Calculated properties

When an Al monovacancy adjacent to a S-on-N substitution in wurtzite AlN (P63mc) (charge 0, spin 1, about Cs symmetry, nucleus: Al with 3 N at 1.86 to 1.87 Å and 1 S at 2.25 Å, 3.83 Å from the atom with the most spin, mean of 2 alike) is calculated with HSE06, the ²⁷Al CQ is 9.20 MHz, the asymmetry parameter η is 0.14, the net unpaired spin inside the atomic Voronoi polyhedron is 0.010 electrons, the atomic p spin population ρp (PAW sphere) is 0.003 electrons and the d contribution to the site's PAW-sphere spin magnetisation is 0.002 electrons.
We ran ωB97M-V/C-PCM//B3LYP-D4 on H3O⁺-assisted cleavage of the Ge–O bond by HF in water for the Ge(OGeH3)2(OH)-OGeH3 cluster model of GeO2 (associative reaction path, 1 M etchant as a preformed complex, 3 added explicit waters) (remark: this method missed its lab check) and found that its reactant-complex free energy at 25 °C, referenced to the free reactants is 26.1 kJ mol⁻¹, its ΔG‡(TS1) relative to separated reactants (Ge–F formation + 2 H transfers, 25 °C) is 34.9 kJ mol⁻¹, its G_rel of the intermediate (adduct, 25 °C, separated reactants as reference) is -0.1 kJ mol⁻¹, its Gibbs free energy change ΔG on going from the separated reactants to the second TS (Ge–O scission) at 25 °C is 22.6 kJ mol⁻¹ and its Gibbs energy ΔG of the post-reactive complex relative to the reactants at infinite separation (25 °C) is 15.4 kJ mol⁻¹.
When a K-on-Ga substitution in α-GaN (charge -1, spin 1/2, about Cs symmetry, nucleus: Ga with 4 N at 1.93 to 1.94 Å, 1.94 Å from the atom with the most spin, mean of 2 alike) is calculated with PBEsol on HSE06 geometries (remark: the isotropic part lacks core polarization), the gallium-69 contact hyperfine constant is -63.2 MHz and the axial hyperfine coupling constant b of ⁶⁹Ga (with A∥ = a + 2b) is -1.02 MHz.
We ran DD-PBE0 on HSE06 geometries on Nb on Zr's site next to interstitial O in monoclinic ZrO2 (P21/c) (charge -2, spin 1/2, about C1 symmetry, nucleus: O with 1 Nb at 2.09 Å, 2 Zr at 2.09 to 2.17 Å and 2 O at 2.32 to 2.37 Å, part of the defect, 2.09 Å from the atom with the most spin) and found that its isotropic ¹⁷O hyperfine constant A_iso is -1.21 MHz, its anisotropic ¹⁷O hyperfine coupling constant b (A∥ = a + 2b) is -4.92 MHz, its ¹⁷O quadrupole coupling constant is 2.06 MHz and its net unpaired spin inside the atomic Voronoi polyhedron is 0.029 electrons.
We ran HSE06 on Ba on Hf's site next to Nb on Hf's site in monoclinic HfO2 (P21/c) (charge 0, spin 1/2, about C1 symmetry, nucleus: Nb with 7 O at 1.82 to 2.28 Å, part of the defect, 4.68 Å from the atom with the most spin) (remark: not checked against measurements; this charge is never the stable one) and found that its nuclear quadrupole coupling constant for niobium-93 is 93.8 MHz and its asymmetry parameter η is 0.71.
We ran HISS on a Ge dangling bond (backed by three Ge) near the interface of nitrided GeO2 on Ge(001) (0.9 Å into the Ge from interface 1, total charge 0, reaction: Ge• + H2 → Ge-H + H) (remark: one path at one site in one model; not checked against measurements) and found that its reaction energy from isolated reactants to isolated products is 1.38 eV.
When an O atom (neighbours Zn at 1.95 Å (which has 5 O), In at 2.02 Å (5 O), In at 2.34 Å (6 O); 1.89 Å from the defect) at an O vacancy (charge +2; the missing O was bonded to 3 In and 1 Ga; nearest metals In at 2.1 Å, In at 2.5 Å, In at 2.5 Å, Ga at 2.8 Å and Ga at 3.7 Å) in amorphous In-Ga-Zn-O (In:Ga:Zn = 3:2:1) (broadening of 1 eV, energy axis shifted so the ZnO peak matches experiment) is calculated with r²SCAN with half a core hole (remark: such values missed their lab check; a learned potential made the glass), the E_onset (O K-edge, σ = 0.25 Mb) is 530.49 eV, the E_centroid (O K-edge XAS, 528–548 eV) is 538.23 eV, the energy of the 1st of 3 peaks in the oxygen K-edge X-ray absorption spectrum is 532.9 eV, the energy of the 2nd of 3 peaks in the O K-edge XANES is 538.9 eV and the O K-edge photoabsorption peak location (no. 3 of 3) is 543.1 eV.
When a N monovacancy adjacent to an O-on-N substitution in beta-Si3N4 (P63/m) (at N sites with 3 Si neighbors (average 1.73 Å) and 3 Si neighbors (average 1.74 Å), spin moment 1 μB in the +1 charge state and 0 μB in the 0 charge state) is calculated with r2SCAN (remark: one charge is never the lowest (negative U); such barriers missed their lab check, and real ones can be far lower), the classical electron capture barrier at charge +1 from the configuration coordinate diagram is 1.80 eV, the electron capture barrier from Marcus theory (initial charge state +1) is 1.96 eV and the Marcus hole-capture barrier, q = 0 is 0.01 eV.
When adsorbed CHC on the Si-terminated (10-12) surface of NbSi2 at a preadsorbed Si coverage of 11.7 atoms nm⁻² (1.53 nm² of surface per periodic cell) is calculated with rev-vdW-DF2 (remark: the surface itself rearranges; the layer has a lower arrangement that the search missed), the d(C_ads–Si_surf), shortest is 1.93 angstrom, the internal C-C bond length of the adsorbate is 1.55 angstrom and the length of the C–H bond in the adsorbed state is 1.11 angstrom.
When a ferroelectric o-phase (Pca21) Hf0.5Zr0.5O2 (001) layer between two grounded W (110) contacts (8 cation planes thick, ordered alloy, bcc W strained to fit the film, abrupt single-domain model, polarization counted from cubic fluorite, with Mo in place of all the outermost cations and 1 O added for each outermost cation at its top interface, at the bottom electrode) is calculated with r²SCAN+rVV10 (remark: this method missed its lab check; sensitive to spin; includes any change in the interface's bonding), the change in electron barrier height on polarisation reversal (pointing away from the electrode minus towards it) is -0.46 eV and the effective charge-screening length l_eff is -0.036 angstrom.
We ran r²SCAN ΔSCF on r²SCAN+rVV10 geometries on a C atom (bonded to O and 2 C; one of 2 alike) of intact adsorbed acetylacetone (enol) on hydroxylated α-Al2O3(1-102), with 4.1 terminal OH and 4.1 bridging OH per nm² (coverage 0.82 per nm²) (remark: not checked against measurements; at best metastable, as a reacted form is lower) and found that its initial-state part of the C 1s shift (relative to C bonded to O and 2 C in gaseous Hacac, C-O 1.25 Å, C-C 1.43 to 1.50 Å) is 0.84 eV.
We ran HSE06 on r²SCAN geometries on an O atom (bonded to 1 In, 1 Ga and 2 Zn; 3.31 Å from the defect) at an O vacancy holding two H (charge 0; as two H on metals; the missing O was bonded to 3 In and 1 Ga; nearest metals Ga at 1.9 Å, In at 2.3 Å, In at 2.4 Å, In at 2.8 Å and Zn at 3.3 Å) in low-density a-InGaZnO4 model with ρ = 5.53 g·cm⁻³ (remark: such values missed their lab check; a learned potential made the glass; includes a lasting rearrangement of the glass) and found that its C_Q (e²qQ/h) of ¹⁷O is 3.76 MHz.
When a Nb-on-In substitution in ZB InP (defect charge of +2) is calculated with r²SCAN + T-matrix (remark: not checked against measurements; the defect's scattering is probably a little low; a charged defect's resonance can depend on the cell's size), the frequency of the lowest phonon-scattering resonance, sharp or broad, determined from scattering phase shifts is 2.9 THz.
We ran HSE06-D3(BJ)//r²SCAN+rVV10 on the etch step (*Ge)GeF3 + HF(g) + HF(g) → *GeH + GeF4(g) + HF(g) (HF breaking the last Ge-Ge back bond, with a second HF as the proton's relay; once the site has reacted with 2 HF) on Ge(111) with a monolayer of H (one on each outermost Ge atom) (computational cell spanning 1.25 nm² in the surface plane) (remark: not checked against measurements; a better way to the gas may need less; may include the relief of strain in an etched pit; other bonds change too; the product probably lies well above its usual form) and found that its energy to remove the two co-adsorbed product molecules to the gas phase is 0.50 eV.
When an O atom (bonded to 2 In and 2 Zn; 2.80 Å from the defect) at interstitial H (charge -1; as H on metal; nearest metals In at 1.9 Å, In at 2.0 Å, In at 3.0 Å, Zn at 3.5 Å and Zn at 3.6 Å) in amorphous In-Ga-Zn-O (In:Ga:Zn = 2:1:3) is calculated with HSE06 on r²SCAN geometries (remark: such values missed their lab check; a learned potential made the glass; usually not the lowest form at this charge; includes a lasting rearrangement of the glass), the C_Q (e²qQ/h) of ¹⁷O is -2.92 MHz.
When the band of the Si-O stretch of O bonded to Hf and Si (one mode per cell) at the reacting site after the step Hf-O-H* + Ti(OMe)4 → Hf-O-Ti(OMe)3* + MeOH (earlier: HfCl4 binds at O-H and loses Cl as HCl, then H2O replaces the grafted group's Cl with OH, releasing HCl (three times)) on hydroxylated (101) face of α-cristobalite SiO2 with 4.9 OH nm⁻² present as single silanols (cell covering 1.6 square nanometres) is calculated with PBEsol (remark: the product may have lower forms), the mean bond length ⟨r⟩ of the stretching bonds is 1.612 angstrom.
We ran r2SCAN on Ge substituting for Ni in amorphous Ni50Zr50 (average over sites) (remark: not checked against measurements; a learned potential made the glass; only 2 sites gave a value) and found that its E_sub with μ_Ge and μ_Ni set to the bulk elements is -0.63 eV.
When the band of the symmetric Mo-O stretch of O bonded to Mo and two Sn (one mode per cell) at the reacting site after the step MoO2Cl2 → MoO2Cl* + Cl* on bare rutile-type SnO2(110) (cell covering 1.3 square nanometres) is calculated with PBEsol (remark: not checked against measurements; the product may have lower forms; rough, from few k-points), the integrated IR absorption intensity per cell, summed over both in-plane polarisations is 620 km/mol.
We ran harmonic transition-state theory on rev-vdW-DF2 on the reaction Si3H8* → SiH3SiH2SiH2* + H* on Si-terminated CoSi2(111) precovered with 3.4 acac per nm² (1.49 nm² cell, acac: acetylacetonate) (remark: this method missed its lab check on clean surfaces' barriers; the layer has a lower arrangement that the search missed) and found that its log10 kf(200 °C) in s⁻¹ is -2.5, its log10 kf(300 °C) in s⁻¹ is -0.1, its log10 kf(400 °C) in s⁻¹ is 1.6 and its log10 of the reactive sticking probability at 300 °C, assuming no blocking by the layer is -13.8.
We ran harmonic transition-state theory on r²SCAN+rVV10//rev-vdW-DF2 on the reaction Rh(cyclo[CCH2CH2CHCHCH2CH2CH])(Cp)* → Rh(Cp)* + cyclo[CCH2CH2CHCHCH2CH2CH]* on Rh(100) (remark: the same calculation in rev-vdW-DF2 missed its lab check on barriers; an adsorbate's ring lies on the surface, and has nearly left its metal; the barrier may be too low, as DFT didn't follow the whole path; the barrier may be far too high, as the path may not begin at the reactant's lowest pose) and found that its log10 kf(200 °C) in s⁻¹ is 3.8, its log10 kf(300 °C) in s⁻¹ is 5.5 and its log10 kf(400 °C) in s⁻¹ is 6.7.
When O diffusion along the coincidence interface of Rh(111) with Al-terminated α-Al2O3(0001) (matched at 3:1 surface cells, rotated by 30°, Al2O3 strained by -2.2% and -2.2%) is calculated with RPBE (remark: the same calculation in r2SCAN missed its lab check; an idealized interface; some host atoms leave their sites in the lowest form; the cell's two interfaces act on each other across the thin layer), the interstitial O migration energy along [-101] is 0.97 eV and the interstitial O migration energy along [1-21] is 0.97 eV.
We ran r²SCAN-D4/SMD//B3LYP-D4 with 12 explicit outer waters on the aqueous equilibrium [Fe(C6H4O2)2(H2O)2]⁻ + C6H4O2²⁻ ⇌ [Fe(C6H4O2)3]³⁻ + 2 H2O (ligand, in any protonation state: catecholate) (remark: the same calculation in ωB97M-V/SMD missed its lab check; the method's mean absolute error on like measurements is 2.9 log units) and found that its log10 of the association constant at 25 °C is 9.9.
We ran r²SCAN+rVV10//rev-vdW-DF2 on the reaction Ta(NH2)(Cp)* → TaCp(NH)* + H* on N-terminated ε-TaN(10-11) (remark: the same calculation in rev-vdW-DF2 missed its lab check; the barrier may be too low, as DFT didn't follow the whole path) and found that its forward activation barrier from the adsorbed reactant is 0.50 eV.
When a near-interface Al-O bond (regular, non-defective) in the Al2O3/Si(001) stack (1.8 Å into the amorphous Al2O3 from interface 1, the upper (001) face of Si against Al2O3, total charge 0, reaction: Al-O + H2 → Al-H + H-O) is calculated with HISS + transition-state theory with a kT/h prefactor (remark: one path at one site in one model; not checked against measurements), the log10 of the forward rate constant (s⁻¹) from the ZPE-corrected barrier at 125 °C is -5.1, the log10 of the forward rate constant (s⁻¹) from the ZPE-corrected barrier at 400 °C is 2.5, the common logarithm of the zero-point-corrected back-reaction rate in s⁻¹ at 125 °C is 6.9 and the common logarithm of the zero-point-corrected back-reaction rate in s⁻¹ at 400 °C is 9.6.